formula, space group, case, theory, remark, defect formation energy [eV]
Ge3SiO8, C2/m, "Si_Ge[0] defect (site 2 of 2), 36-atom host supercell, chemical potentials taken from the elemental phases", r2SCAN+rVV10, doubtful: it includes the strain energy of another functional's geometry, -2.94
Sn3TiS4Te4, R3m, "V_S[0] defect (next to 3 Sn), 24-atom host supercell, chemical potentials taken from the elemental phases", PBEsol, -, 1.23
AlGaCu2O4, P-3m1, "V_Ga[0] defect, 32-atom host supercell, chemical potentials taken from the elemental phases", AM05, doubtful: it includes the strain energy of another functional's geometry, 7.00
SnGe2, P3m1, "Ge_Sn[0] defect (site 2 of 2), Ge-rich environment, 24 atoms per supercell", PBEsol, doubtful: it includes the strain energy of another functional's geometry, 0.22
ZnCdO2, R3m, "V_O[0] defect (next to 3 Cd and 1 Zn), 28-atom host supercell, chemical potentials taken from the elemental phases", PBE, doubtful: it includes the strain energy of another functional's geometry, 1.68
HfZr3CN3, R3m, "neutral N interstitial, 32-atom cell, from the pure elements", MACE-MPA-0 (machine-learned potential), -, 2.20
LaBC, I4mm, "V_C[0] defect, 24-atom host supercell, chemical potentials taken from the elemental phases", PBEsol, -, 0.31
orthorhombic perovskite NbRbO3, -, "V_Nb[0] defect, 30-atom host supercell, chemical potentials taken from the elemental phases", MACE-MPA-0 (machine-learned potential), -, 11.97
AlIn2Sb3, I-4m2, "V_Al[0] defect, 30-atom host supercell, chemical potentials taken from the elemental phases", PET-OMAD-S (machine-learned potential), -, 2.16
tetragonal TiBaO3, -, "H_i[0] defect, 40-atom host supercell, chemical potentials taken from the elemental phases", PET-OMat-S (machine-learned potential), -, 3.05
SnPbSi4Ge6, Pm, "neutral Pb interstitial, 24-atom cell, from the pure elements", PBE, -, 3.22
inverse perovskite SrLiH3, -, "V_Li[0] defect, 40-atom host supercell, chemical potentials taken from the elemental phases", PBEsol, -, 2.97
CdMg3S4, Pm-3m, "S_i[0] defect, 32-atom host supercell, chemical potentials taken from the elemental phases", PET-OMat-S+D3(BJ) (machine-learned potential), -, 1.78
AlGaIn4Sb6, Pm, "V_In[0] defect (site 4 of 4), 24-atom host supercell, chemical potentials taken from the elemental phases", r2SCAN, doubtful, 2.70
Zr6P2O, C2/m, "neutral P vacancy, 27-atom cell, from the pure elements", LDA, doubtful: it includes the strain energy of another functional's geometry, 5.06
wurtzite AlN, P63mc, "neutral N vacancy, 36-atom cell, N-rich", PBE+D3(BJ), doubtful: it includes the strain energy of another functional's geometry, 6.24